Task: estimate the r2SCAN ΔSCF on r2SCAN+rVV10 geometries result for an O atom (bonded to H and C, and to Ga of the surface) of intact adsorbed iPrOH on clean In₀.₅Ga₀.₅As(110) slab (adsorbate coverage of 0.69 per nm²) (remark: its lab check passed, but had no case like this; the alloy is an ordered stand-in).
Answer: O 1s core ionization energy (relative to the vacuum level of the surface with no adsorbate, calibrated using one experimental peak) 538.07 eV

Q: What does r2SCAN give for a Nᵢ-Si_{Ga} pair in alpha-gallium mononitride (charge +1, Cs symmetry, local vibrational mode: the 8th highest of 11, in a phonon gap) (remark: its lab check passed, but had no case like this)?
A: The ν_harm(¹⁵N) − ν_harm(¹⁴N) for isotopic substitution of the defect N is -4.6 cm^-1 and the ²⁸Si→³⁰Si isotope shift of the harmonic frequency for the defect's Si atom is -1.4 cm^-1.

Task: estimate the PBEsol result for KNbO₃ with the perovskite structure ((110)-oriented film under 0% biaxial strain, space group R3m, pseudocubic setting with a ≤ b) (remark: not checked against measurements; one mode may be slightly unstable).
Answer: average Nb polar off-centering along a 0.103 Å, average polar shift of Nb in the b direction 0.104 Å and mean polar off-centring of niobium along the c axis 0.102 Å

Q: What does rev-vdW-DF2 give for dissociation of adsorbed Ir(hfac)(CO)₂ into adsorbed Ir(hfac)(CO) and adsorbed CO on Ir(111) carrying 11.2 preadsorbed Al atoms per nm² (1.61 nm² cell, hfac: hexafluoroacetylacetonate) (remark: this method missed its lab check on clean surfaces' barriers; the surface itself rearranges; the search may have missed a lower arrangement of the layer; it binds differently on the clean surface)?
A: The E_TS(covered) − E_TS(clean), both relative to the gas phase is -2.31 eV.

Task: estimate the transition-state theory on rev-vdW-DF2//r2SCAN+rVV10 result for the ligand transfer F* + AlCl(CH3)2 → CH3* + AlFCl(CH3), which hands CH3 to a top Si atom (originally bonded to 3 N and 1 F) on F/NH-terminated β-Si₃N₄(0001) (6.0 F/nm², 6.0 NH/nm²) (A = 1.50 nm² per surface cell) (remark: r2SCAN+rVV10 missed its lab check on barriers; a higher saddle may lie on the way).
Answer: log10 of the pseudo-first-order rate constant in s⁻¹ per free site, from the gas at 1 Torr and 150 °C -13.9, log10 of the pseudo-first-order rate constant in s⁻¹ per free site, from the gas at 1 Torr and 250 °C -11.5, log10 of the pseudo-first-order rate constant in s⁻¹ per free site, from the gas at 1 Torr and 350 °C -9.8, lg(k/s⁻¹) at 150 °C, reactant already adsorbed -9.5, lg(k/s⁻¹) at 250 °C, reactant already adsorbed -5.6 and lg(k/s⁻¹) at 350 °C, reactant already adsorbed -2.9

Task: estimate the transition-state theory on HSE06-D3(BJ)//r2SCAN+rVV10 with a ωB97M-V cluster correction result for the reaction O-H* + GeH4 → O-GeH3* + H2 (first ligand exchange) on low-cristobalite SiO₂(101) carrying 4.9 single (Q³) SiOH groups per 100 Å² (lateral cell size 1.63 nm²) (remark: r2SCAN+rVV10 missed its lab check on barriers).
Answer: lg(k/s⁻¹) for passage over the barrier from the adsorbed state at 300 °C -6.1 and lg(k/s⁻¹) for passage over the barrier from the adsorbed state at 400 °C -3.4

Q: What does r2SCAN ΔSCF on r2SCAN+rVV10 geometries give for a C atom (bonded to 2 O and C, and to Ta of the surface) of intact adsorbed acetic acid on bare Ta(110) (coverage 0.81 per nm²) (remark: at best metastable, as a reacted form is lower)?
A: The C 1s BE (vs. E_F, one-point calibration to experiment) is 287.12 eV.

Q: What does harmonic transition-state theory on RPBE//rev-vdW-DF2 give for the reaction CoCp(CO)2* → Co(CO)2* + (Cp)* on Si-terminated CoSi2(111) precovered with 8.1 H per nm² (lateral cell area: 1.49 nm²) (remark: the layer has a lower arrangement that the search missed; DFT didn't follow the whole path; may be too fast, as any rise to the separated fragments isn't counted)?
A: The log10 of the unblocked reaction probability per gas-surface encounter at 300 °C (no blocking by the layer) is -13.1.

Q: What does HSE06 on r2SCAN+rVV10 geometries give for neodymium-doped ZrO₂, monoclinic P21/c polymorph, 6.25% cation-site substitution, 1.56% of O sites vacant as compensation (lattice-matched to the polar phase's (001) plane under 0% biaxial strain, own minimum-energy orientation, cation disorder from a single Zr₃₀Nd₂O₆₃ SQS) (remark: not checked against measurements)?
A: The total energy relative to the ferroelectric orthorhombic (Pca2_1) film is -31.5 meV per formula unit.

Q: What does binary-encounter-Bethe (BEB) theory on G0W0 levels//ωB97X-D3(BJ) give for gaseous ZnHI (name: hydridoiodozinc) (remark: not checked against measurements)?
A: The electron energy at the peak of the ionisation cross section is 61 eV.

Q: What does r2SCAN with half a core hole give for an O atom (neighbours Zn at 1.99 Å (which has 4 O), In at 2.03 Å (5 O), In at 2.08 Å (5 O)) in amorphous InGaZnO₄ with a low mass density of 4.75 g cm⁻³ (quenched structure 7, no defects, broadening of 1 eV, energy axis shifted so the ZnO peak matches experiment) (remark: such values missed their lab check; a learned potential made the glass)?
A: The leading-edge position of the O K-edge XAS at σ_abs = 0.25 Mb is 531.22 eV, the normalized first moment of the O K-edge XAS spectrum over 528–548 eV is 538.35 eV, the location of the 1st of 3 maxima in the O K-edge absorption cross-section is 533.5 eV, the O K-edge absorption peak energy (2nd of 3 peaks) is 536.6 eV and the E_peak (O K-edge absorption, peak 3 of 3) is 543.8 eV.

Task: estimate the RPBE//rev-vdW-DF2 result for the reaction AlH3(N(CH3)3)* → AlH3* + N(CH3)3* on Mo(110) precovered with 5.3 I per nm² (1.12 nm² cell) (remark: the layer rearranges into a higher form than its reference, and a lower one may exist; no saddle, and the path may rise further).
Answer: E_max of the proposed path vs. gas-phase reactant -0.01 eV

Task: estimate the LAK on r2SCAN geometries result for bulk InSb (F-43m) in which 1.56% of the antimony sites are occupied by silicon (impurity density 2.3×10²⁰ cm⁻³) (periodic doping, neutral charge state, lattice vectors held at pristine r2SCAN+rVV10 values, SOC off) (remark: not checked against measurements).
Answer: free-hole density normalized to the dopant density (p/N_dop) 1

Q: What does LAK on r2SCAN geometries give for an In atom (bonded to 6 O at 2.12 to 2.22 Å) in amorphous mixed oxide of indium, gallium and zinc in the atomic proportions 3:2:1 (quenched, defect-free, sample ID 6) (remark: such values missed their lab check, which had only other elements; a learned potential made the glass)?
A: The ¹¹⁵In quadrupolar coupling constant C_Q is -81 MHz.

Task: estimate the r2SCAN result for an additional B atom in a-Al₆₀Ti₄₀ (in one cell, at the most stable site, with nearby atoms Al 2.19, Al 2.22, Al 2.25, Al 2.32, Ti 2.35, Ti 2.41, Ti 2.44, Ti 2.64 Å away) (remark: a learned potential made the glass).
Answer: vibrational frequency ν_min of B (lowest of 3 modes, fixed host) 389 cm^-1, ν_2 of B (fixed host, ν_1 ≤ ν_2 ≤ ν_3) 426 cm^-1 and B vibrational frequency (frozen host, highest of three modes) 561 cm^-1

Task: estimate the HSE06 on r2SCAN geometries result for a Ga atom (neighbours O at 1.83, 1.84 and 1.91 Å; H at 1.57 Å; nearest metal Ga at 2.98 Å; 1.57 Å from the defect) at an O vacancy with one H 3.5 Å away (charge -1; as H on metal; the missing O was bonded to 2 In and 1 Ga; the metals nearest to the vacant site are In at 1.7 Å, In at 1.8 Å, In at 2.1 Å, In at 3.0 Å and In at 3.6 Å) in amorphous mixed oxide of indium, gallium and zinc in the atomic proportions 4:1:1 (remark: such values missed their lab check; a learned potential made the glass; it may ionize in a larger cell; metals trap two of the electrons, and in HSE06 such forms are almost never as stable as charge +1).
Answer: ⁷¹Ga NMR quadrupolar coupling parameter C_Q 19.2 MHz and η (EFG) 0.79